{"compound": "GeBi2Sb2S7", "space_group": "P3m1", "method": "vdW-DF-cx", "remark": "doubtful: it includes the strain energy of another functional's geometry", "E_f [eV atom⁻¹]": -0.43}
{"compound": "BiLaO3", "space_group": "Pmm2", "method": "SevenNet-0+D3(BJ) (machine-learned potential)", "E_f [eV atom⁻¹]": -2.29}
{"compound": "Sc4Te3", "space_group": "R-3m", "method": "PBE+D3(BJ)", "E_f [eV atom⁻¹]": -0.92}
{"compound": "PtCu", "space_group": "P4/mmm", "method": "PBE", "remark": "doubtful: it includes the strain energy of another functional's geometry", "E_f [eV atom⁻¹]": -0.11}